We ran GGA-PBEsol on the (110) face of RhPt (P4/nmm) (film thickness 7.7 Å) and found that its mean density of states in a window of roughly ±0.2 eV centred on E<sub>F</sub> is 1.661 states/eV per atom.
We ran GGA-PBEsol on Mg4Zn2S4TeSe (Cm) and found that its hole effective mass m<sub>h</sub>* harmonically averaged over directions is 0.596 m₀, its VRH shear modulus G is 19.43 GPa, its polycrystalline Young's modulus (Hill) is 52.37 GPa, its maximum zone-centre phonon frequency ω<sub>max</sub> of the modelled cell is 350.9 cm^-1, its mixing enthalpy with respect to Cmc21 Mg<sub>2</sub>ZnS<sub>2</sub>Se and Cmc21 Mg<sub>2</sub>ZnS<sub>2</sub>Te is 4.106 meV atom⁻¹ and its Poisson's ratio (Voigt–Reuss–Hill average) is 0.348.
When ScInMnMoO<sub>6</sub> (R3) is calculated with rSCAN (remark: doubtful: it includes the strain energy of another functional's geometry), the heat of formation is -2.39 eV/atom.
We ran vdW-DF-cx on a Ga-for-Al substitution (next to 10 Al and 3 Co) in Co<sub>2</sub>Al<sub>5</sub> (P6<sub>3</sub>/mmc) (1-in-20 replacement) (remark: doubtful: it includes the strain energy of another functional's geometry) and found that its substitution energy is 0.22 eV.
We ran GGA-PBEsol on a slab model of the (100) surface of MgZrSb (approximately 11 Å thick, indexed in the ordered unit cell, with In on the outermost Mg sites) and found that its vacuum work function is 4.01 eV.
We ran PET-OMat-S (machine-learned potential) on MoWCoNi2Si4 (Cm) and found that its V/N is 14.2 Å³ per atom.
When FeRhNi<sub>6</sub> (P4/mmm) is calculated with vdW-DF2, the mean density of states in a window of roughly ±0.4 eV centred on E<sub>F</sub> is 1.347 states/eV per atom, the spin polarization around the Fermi energy is -41.91 % and the maximum local spin moment is 2.761 Bohr magnetons.
We ran DFT-LDA on a neutral Ge-site vacancy in Y<sub>6</sub>Ge<sub>2</sub>SbSe<sub>3</sub> (P-1) (vs. pure elements, 36 atoms/cell) (remark: doubtful: it includes the strain energy of another functional's geometry) and found that its formation energy is 2.89 eV.
We ran DFT-LDA on a 2D sheet of Ti<sub>2</sub>TeSe<sub>6</sub> (C2/m) (1-layer) and found that its conduction band minimum below the vacuum level is 5.45 eV.
We ran DFT-LDA on an O-for-N substitution (next to 4 Ti and 2 Zr) in ZrTi<sub>2</sub>MoN<sub>2</sub> (P2/m) (1-in-8 replacement) and found that its mean density of states in a window of roughly ±0.4 eV centred on E<sub>F</sub> is 0.530 states/eV per atom.
We ran r²SCAN on the (0001) face of Li<sub>2</sub>ZnSi (P6<sub>3</sub>/mmc) (film thickness 16.3 Å) and found that its mean nearest-neighbour (NN) spacing is 2.558 angstrom, its separation of the film's two opposite outermost atomic planes is 14.91 angstrom and its minimum atomic pair distance r<sub>min</sub> is 2.417 angstrom.
When a 2D sheet of Sn<sub>2</sub>Ge<sub>2</sub>S<sub>3</sub>Se<sub>5</sub> (Pm) (3-layer stack) is calculated with MVS (remark: doubtful), the E<sub>vac</sub> − E<sub>VBM</sub> is 6.77 eV.
When La<sub>4</sub>Ni<sub>4</sub>Ge<sub>2</sub>AsP (Imm2) is calculated with r²SCAN, the calculated density is 7.025 g/cc, the mean nearest-neighbour (NN) spacing is 2.603 angstrom, the length of lattice vector a is 4.104 angstrom, the unit-cell parameter b is 16.80 angstrom, the lattice parameter c is 7.141 angstrom and the average bond length from As to its 3 closest atoms is 2.435 angstrom.
We ran HSE03 on the (100) surface of Y4SiGeS2 (I-4m2) (14.1 Å film) and found that its vacuum work function is 3.80 eV.
When Nb on a lattice site in hexagonal close-packed Ni (1-in-36 replacement) is calculated with r²SCAN, the mean density of states in a window of roughly ±0.4 eV centred on E<sub>F</sub> is 1.334 states/eV per atom, the spin polarization around the Fermi energy is -73.51 % and the maximum local spin moment is 0.751 Bohr magnetons.
We ran HSE on the (010) surface of Ga2BP3 (Cm) (16.3 Å film) and found that its E<sub>vac</sub> − E<sub>VBM</sub> is 5.58 eV.
When Zr substituting for Sc (site 2 of 2) in ScInGaN3 (P3m1) (1 in 6) is calculated with HISS, the calculated largest gap near E<sub>F</sub> is 2.426 eV and the calculated electronic gap between occupied and empty levels is 0.000 eV.
We ran r2SCAN+rVV10 on BaNiSi (P4/nmm) and found that its mean density of states in a window of roughly ±0.2 eV centred on E<sub>F</sub> is 0.645 states/eV per atom.
We ran r²SCAN on a Ge-for-Si substitution (site 2 of 2) in Hf<sub>3</sub>Si<sub>3</sub>N<sub>8</sub> (C2) (1-in-6 replacement) and found that its length of lattice vector a is 9.352 angstrom, its unit-cell parameter b is 7.353 angstrom, its lattice parameter c is 6.602 angstrom, its ⟨d<sub>NN</sub>⟩ (dopant site, 4-fold coordination) is 1.941 angstrom and its change in average atomic volume is 1.266 %.
When a neutral Os-site vacancy in Li<sub>4</sub>OsH<sub>6</sub> (R-3c) (vs. pure elements, 44 atoms/cell) is calculated with LAK (remark: doubtful: it includes the strain energy of another functional's geometry), the formation energy is 5.56 eV.
We ran r²SCAN on LiBeSb (Cmc2<sub>1</sub>) and found that its length of lattice vector a is 4.162 angstrom, its unit-cell parameter b is 7.211 angstrom and its lattice parameter c is 6.769 angstrom.
When zircon LuVO<sub>4</sub> is calculated with optB88-vdW, the calculated largest gap near E<sub>F</sub> is 2.916 eV and the calculated electronic gap between occupied and empty levels is 2.916 eV. In experiments on it, the band gap is 3.8 eV (single crystal).
We ran r²SCAN on the (101) face of AmOCl (P4/nmm) (film thickness 13.6 Å) and found that its E<sub>surf</sub> is 0.89 J/m2.
When N substituting for O in Rb2OsO2F4 (C2/m) (1 in 8) is calculated with HSE, the length of lattice vector a is 10.29 angstrom, the unit-cell parameter b is 6.167 angstrom, the lattice parameter c is 4.939 angstrom, the mean separation between the doped site and its nearest neighbour (NN) is 1.696 angstrom and the change in average atomic volume is 0.868 %.